Computed values

## CsLaSn2O6 [P4/mmm, tetragonal]
r2SCAN+rVV10 results
remark: doubtful
orientationally averaged effective hole mass (harmonic average): 2.180 m0

## HfSn2S6, sheet, +2.4% biaxial strain in its plane
r2SCAN results
remark: doubtful
orientationally averaged effective hole mass (harmonic average): 0.428 m0

## Ca3SnO5 [I4/mcm, tetragonal]
LDA results
orientationally averaged effective hole mass (harmonic average): 1.663 m0

## CuAlSiTe4 [I-4, tetragonal]
rSCAN results
remark: doubtful
orientationally averaged effective hole mass (harmonic average): 0.383 m0

## Al5PAs3Sb [C2], C2 order with 50% unlike pairs
r2SCAN results
orientationally averaged effective hole mass (harmonic average): 0.285 m0
total energy minus that of the Imm2 configuration in which 20% of pairs are unlike: -2.553 meV/atom

## Ba2SrV2O8 [R-3m]
r2SCAN results
orientationally averaged effective hole mass (harmonic average): 2.548 m0

## Cd3Pb3S2Se4 [P3m1, trigonal]
r2SCAN results
orientationally averaged effective hole mass (harmonic average): 1.006 m0

## C8H8N2O2 [C2/c, monoclinic]
PBEsol+D3(BJ) results
remark: doubtful
orientationally averaged effective hole mass (harmonic average): 3.731 m0

## C18H16Cl2N4Pd [P-1], at 1.5 GPa
LDA results
remark: doubtful
orientationally averaged effective hole mass (harmonic average): 5.355 m0

## C6H8N2O2 [P2_1/c, monoclinic], at p = 4 GPa
optB86b-vdW results
orientationally averaged effective hole mass (harmonic average): 2.038 m0

## zircon lutetium vanadate, (001)-plane biaxial strain: +3%
PBEsol results
orientationally averaged effective hole mass (harmonic average): 4.463 m0
total energy per atom referenced to zero strain: 16.39 meV/atom
⟨σ∥⟩ (tension positive): 6.760 GPa

## monoclinic AlNbO4 [C2/m], +1.6% uniaxial strain along [010]
r2SCAN results
remark: doubtful
orientationally averaged effective hole mass (harmonic average): 3.057 m0

## rutile tin(IV) oxide [P4_2/mnm, tetragonal], -2.25% (100) biaxial strain, out-of-plane dimension fixed
LDA results
orientationally averaged effective hole mass (harmonic average): 1.404 m0
total energy per atom referenced to zero strain: 15.23 meV/atom
⟨σ∥⟩ (tension positive): -8.834 GPa

## Mg2WO5 [Cmcm, orthorhombic]
mTASK results
orientationally averaged effective hole mass (harmonic average): 1.796 m0
median optical transition energy: 7.514 eV

## Ga3Al5PAs7 [Pm, monoclinic]
PBEsol results
orientationally averaged effective hole mass (harmonic average): 0.198 m0

## BeZn6Se7 [R3m, rhombohedral]
PBEsol results
orientationally averaged effective hole mass (harmonic average): 0.272 m0
GH: 30.49 GPa
polycrystalline Young's modulus (Hill): 79.37 GPa
single-crystal elastic constant C11: 112.5 GPa
single-crystal elastic constant C12: 45.90 GPa